Q: What does HSE06 + SOC give for holes in AlCuGeTe4 (I-4)?
A: The maximum power factor divided by relaxation time at 300 K is 6.2 ×10¹⁰ W/(m K² s), the maximum power factor divided by relaxation time at 600 K is 22 ×10¹⁰ W/(m K² s) and the maximum power factor divided by relaxation time at 900 K is 41 ×10¹⁰ W/(m K² s).

Q: What does r²SCAN+U give for FeTi2O5 (Cmcm) (at 600 K)?
A: The κ_L along a is 4.4 W/(m·K), the lattice thermal conductivity along the b axis is 4.0 W/(m·K) and the κ_ph ∥ c is 3.8 W/(m·K).

Q: What does r²SCAN give for Er3PrS6 (P21/m)?
A: The electron–LO-phonon coupling constant α_e is 1.52, the electron polaron binding energy is 58 meV, the electron-polaron mass m_pol is 0.93 m₀, the Fröhlich coupling constant α for holes is 1.62, the binding energy of the hole polaron is 62 meV and the polaron-renormalised hole mass is 1.0 m₀.

Task: estimate the r²SCAN result for CuCdAlS3 (Cm).
Answer: electronic contribution to the dielectric constant 6.07, lattice contribution to the static dielectric constant 2.80, refractive index (RI) 2.46, optical anisotropy Δn 0.066, reflectance in the transparent region below the gap 0.178 and electronic contribution to the polarizability 18.4 Å³ per formula unit

Q: What does r²SCAN give for PtCaSr3O6 (R-3c)?
A: The mean vibrational wavenumber of the Sr sublattice is 144 cm-1, the mean vibrational wavenumber of the Ca sublattice is 263 cm-1, the mean vibrational wavenumber of the Pt sublattice is 193 cm-1 and the mean vibrational wavenumber of the O sublattice is 392 cm-1.

Task: estimate the r²SCAN+rVV10 result for Cd2Ba5Sb4O2 (C2/m) (remark: has imaginary modes).
Answer: minimum phonon frequency (negative if imaginary) -18 cm-1

Q: What does r²SCAN+U give for VGaZnO4 (C2/m)?
A: The Zn root mean square displacement (1D RMSD) at 0 K is 0.040 angstrom, the Ga root mean square displacement (1D RMSD) at 0 K is 0.036 angstrom, the V root mean square displacement (1D RMSD) at 0 K is 0.037 angstrom and the O root mean square displacement (1D RMSD) at 0 K is 0.052 angstrom.

Task: estimate the r²SCAN result for AgCuF6 (P312) (at 300 K).
Answer: κ_ph 9.3 W/(m·K), lattice contribution to thermal conductivity in the isotopically pure limit 9.3 W/(m·K), phonon thermal conductivity for a grain size of 100 nm 6.1 W/(m·K), phononic thermal diffusivity 3.2 mm²/s, C_V 2.94 MJ/(m³ K) and anharmonic phonon line width in % of frequency (heat-capacity-weighted average) 1.6